Simulation summary

| Formula | Symmetry | Theory | Remark | Result |
|---|---|---|---|---|
| Sn(101)/Pt2Si3(0001) | - | r2SCAN+rVV10 | - | smallest cross-interface atomic separation 2.67 Å |
| Cu(111) on Ta-ended TaN(0001) (tungsten carbide structure) | - | r2SCAN+rVV10 | - | work of separation 4.52 J m-2; metal–substrate work of adhesion Wa (not exceeding 2σ_metal) 3.71 J m-2; wetting angle θ 0 °; interfacial distance 2.24 Å |
| ZrW2(110)/cubic GeTe(110) | - | r2SCAN+rVV10 | - | smallest cross-interface atomic separation 2.43 Å; interface dipole -0.821 eV |
| ZrB2(10-11)/TaRuSb(110) | - | r2SCAN+rVV10 | this method failed a lab check: work of separation | work of separation 3.15 J m-2 |
| Cmcm Pd3Te2(010) on P6/mmm ThIr5(10-10) | - | r2SCAN+rVV10 | - | work of separation 2.83 J m-2; smallest cross-interface atomic separation 2.63 Å; contact potential difference (CPD) 1.18 eV |
| Fm-3m PtIn2(110) on P212121 GeF2(011) | - | r2SCAN+rVV10 | this method failed a lab check: work of separation | work of separation 0.389 J m-2 |
| Sr3Pt on amorphous Al2O3 | - | r2SCAN with HSE06 band edges | a learned potential made the glass; doubtful | p-type Schottky barrier 5.22 eV |
| trigonal La2O3(0001)/SrTiN2(001) | - | r2SCAN+rVV10 with HSE06 band edges | - | valence band offset (La2O3 relative to SrTiN2) -2.31 eV; conduction band offset (La2O3 relative to SrTiN2) 1.05 eV |
| Hf(0001)/tetragonal zirconia-structured HfO2(101) interface | - | r2SCAN+rVV10 | - | interfacial distance 1.19 Å |
| Pt(111)/Sr-terminated SrHfO3(010) interface | - | r2SCAN+rVV10 | - | interfacial distance 2.47 Å |
| Fm-3m Al(111) on P2/c InNbO4(110) | - | r2SCAN+rVV10 | - | smallest cross-interface atomic separation 1.86 Å; interface dipole 0.515 eV |
| KTaO3–KTaxSb1−xO3 (x = 0.75) heterointerface, (001) orientation, at the in-plane lattice constant of YInO3 | - | a dielectric-dependent hybrid+SOC | this method failed a lab check: barrier for electrons | conduction band offset (KTa0.75Sb0.25O3 relative to KTaO3) 0.196 eV |
| Ag(100)/monoclinic ZrO2(110) | - | r2SCAN+rVV10 | - | smallest cross-interface atomic separation 2.39 Å; interface dipole 0.728 eV |
| VNi3(001)/cubic LaAlO3(100), coincidence cell 2 | - | r2SCAN+rVV10 | - | smallest cross-interface atomic separation 1.92 Å; interface dipole 2.54 eV |
| Au(100)/Sc2Si2O7(110), coincidence cell 3 | - | r2SCAN+rVV10 | - | smallest cross-interface atomic separation 2.47 Å; interface dipole 0.367 eV |
| Fm-3m NaF(100) on Fm-3m Ar(100) | - | r2SCAN+rVV10 | - | work of separation 0.0854 J m-2; smallest cross-interface atomic separation 3.38 Å; interface dipole 0.0967 eV |
| KMgF3(110)/BaMg2As2(0001) | - | r2SCAN+rVV10 with HSE06 band edges | - | valence band offset (KMgF3 relative to BaMg2As2) -6.88 eV; conduction band offset (KMgF3 relative to BaMg2As2) 1.34 eV |
| Fm-3m YH2(110) on I4/mmm Ba2ZrO4(110) | - | r2SCAN+rVV10 | - | smallest cross-interface atomic separation 2.13 Å; interface dipole -0.187 eV |
| SrPd5(10-10)/BaMoO4(101), coincidence cell 2 | - | r2SCAN+rVV10 | this method failed a lab check: work of separation | work of separation 0.775 J m-2 |
| Nb4AlC3(0001)/Bi2OS2(001) | - | r2SCAN+rVV10 | this method failed a lab check: work of separation | work of separation 3.08 J m-2 |
| double-layer Pd2SbTe2 | - | r2SCAN+rVV10 | this method failed a lab check: work of separation | work of separation 0.594 J m-2 |
| MnFeAl4 | P4/mmm | r²SCAN | - | enthalpy of formation -0.23 eV atom⁻¹ |
| Bi2Se3(0001) with a β-W(111) overlayer | - | r2SCAN+rVV10 with HSE06 band edges | this method failed a lab check: a barrier's change between two metals on one substrate | p-type Schottky barrier 0.819 eV |
| TlBr(110)/CsCl(110) | - | r2SCAN+rVV10 | - | work of separation 0.521 J m-2; smallest cross-interface atomic separation 3.24 Å; interface dipole 1.02 eV |
| YPt3(111)/Na(100), coincidence cell 3 | - | r2SCAN+rVV10 | - | work of separation 1.57 J m-2; smallest cross-interface atomic separation 2.78 Å; contact potential difference (CPD) 1.71 eV |
| In0.4375Ga0.5625As0.9375Sb0.0625/In0.4375Al0.375Ga0.1875As on In0.9375Al0.0625P(001) | - | HSE06+SOC | - | conduction band offset (In0.4375Al0.375Ga0.1875As relative to In0.4375Ga0.5625As0.9375Sb0.0625) 0.374 eV; valence band offset (In0.4375Ga0.5625As0.9375Sb0.0625 relative to In0.4375Al0.375Ga0.1875As) 0.301 eV; computed bandgap of In0.4375Ga0.5625As0.9375Sb0.0625 0.572 eV; computed bandgap of In0.4375Al0.375Ga0.1875As 1.25 eV |
| P63mc GaN(10-10) on R-3m RbNdS2(10-11) | - | r2SCAN+rVV10 with HSE06 band edges | 4f levels left out | valence band offset (GaN relative to RbNdS2) 0.0690 eV; conduction band offset (GaN relative to RbNdS2) 0.193 eV |
| C2/m Zn2V2O7(021) on Pa-3 SrN2O6(110) | - | r2SCAN+rVV10 with HSE06 band edges | - | valence band offset (Zn2V2O7 relative to SrN2O6) 0.892 eV; conduction band offset (Zn2V2O7 relative to SrN2O6) -1.44 eV |
| Rb3AuO(110)/RbSmO2(10-14) | - | r2SCAN+rVV10 with HSE06 band edges | 4f levels left out | valence band offset (Rb3AuO relative to RbSmO2) 1.44 eV; conduction band offset (Rb3AuO relative to RbSmO2) -2.47 eV |
| MgTe2(100)/SnO2(100) | - | r2SCAN+rVV10 with HSE06 band edges | - | valence band offset (MgTe2 relative to SnO2) 3.26 eV; conduction band offset (MgTe2 relative to SnO2) 2.15 eV |
| CaAg(010)/Zr2N2S(0001) | - | r2SCAN+rVV10 | - | smallest cross-interface atomic separation 2.33 Å; interface dipole -1.42 eV |
| F-43m InP(111)A on P-3m1 Ge2Sb2Te5(0001), fit 2 | - | r2SCAN+rVV10 | - | work of separation 0.407 J m-2; smallest cross-interface atomic separation 3.14 Å; interface dipole 0.330 eV |